Calculated properties

amorphous Al2O3 with 7.2×10¹⁴ OH/cm², reaction O-H* + MoCl5 → O-MoCl4* + HCl at a full inhibitor layer of pivalic acid (bound by tBuCOOH + OH* → C5H9O2* + H2O; 3.6 per nm²), lateral cell area 1.11 nm², under 10 Pa of gas by transition-state theory on optB88-vdW//r2SCAN+rVV10 (remark: not checked against measurements; from a constrained structure, not a true saddle; one patch of a glass that a learned potential made; the final products' energy is unknown; the slab has a lower form; with estimated vibrations) → log10 of the net rate per site in s⁻¹, ignoring competing reactions (250 °C) -41.7, log10 of the net rate per site in s⁻¹, ignoring competing reactions (400 °C) -33.0, log10 of the net rate per site in s⁻¹, ignoring competing reactions (550 °C) -27.4
pristine W(110), reaction SiH2(NEt2)2 → SiH(NEt2)2* + H* (SiH2(NEt2)2 = bis(diethylamino)silane), lateral cell area 1.13 nm², under 10 Pa of gas by transition-state theory on optB88-vdW//r2SCAN+rVV10 (remark: r2SCAN+rVV10 missed its lab check on sticking probabilities; assumes that the H is carried off; crowded by its periodic images) → log10 of the net rate per site in s⁻¹, ignoring competing reactions (150 °C) 4.3, log10 of the net rate per site in s⁻¹, ignoring competing reactions (250 °C) 4.2, log10 of the net rate per site in s⁻¹, ignoring competing reactions (350 °C) 4.2, log10 of the net rate per site in s⁻¹, ignoring competing reactions (450 °C) 4.2
amorphous HfO2 with 6.7×10¹⁴ OH/cm², reaction [C4H9N]H* + HfCp(NMe2)3 → [C4H9N]Hf(C5H5)(NMe2)2* + HNMe2 (HfCp(NMe2)3 = (cyclopentadienyl)tris(dimethylamido)hafnium) at a full inhibitor layer of butylamine (bound by BuNH2 + OH* → C4H10N* + H2O; 4.2 per nm²), lateral cell area 1.19 nm², under 10 Pa of gas by transition-state theory on HSE06-D3(BJ)//r2SCAN+rVV10 (remark: not checked against measurements; a higher saddle may lie on the way; one patch of a glass that a learned potential made; with estimated vibrations) → log10 of the net rate per site in s⁻¹, ignoring competing reactions (150 °C) -35.6, log10 of the net rate per site in s⁻¹, ignoring competing reactions (250 °C) -30.1, log10 of the net rate per site in s⁻¹, ignoring competing reactions (350 °C) -26.4
pristine Ru(0001), reaction Ru(tmm)(CO)3 → C7H5O3Ru* + H* (by C-H scission; Ru(tmm)(CO)3 = tricarbonyl(trimethylenemethane)ruthenium) at a full inhibitor layer of methanethiol (bound by MeSH → CH3S* + ½ H2; 6.3 per nm²), less one molecule per cell,, lateral cell area 1.57 nm², under 10 Pa of gas by transition-state theory on r2SCAN+rVV10 (remark: not checked against measurements; an unconfirmed saddle; assumes that the H is carried off; other bonds change too; the inhibitors move aside, over an unknown barrier; with estimated vibrations) → log10 of the net rate per site in s⁻¹, ignoring competing reactions (150 °C) -1.8, log10 of the net rate per site in s⁻¹, ignoring competing reactions (250 °C) -1.7, log10 of the net rate per site in s⁻¹, ignoring competing reactions (350 °C) -1.6